compound & symmetry & method & result \\
\hline
FeCu$_{3}$Al$_{6}$ & P3m1 & DFT (r2SCAN) & density 4.73 g/cm³; energy above competing phases 19 meV/atom; cohesive energy 4.02 eV/atom; states at Fermi level 0.25 per eV per atom \\
SrCaPb$_{6}$ & P4/mmm & the RPA on formation and cohesion (on r2SCAN's orbitals) & cohesive energy by the RPA 2.99 eV per atom; formation energy by the RPA -0.355 eV per atom \\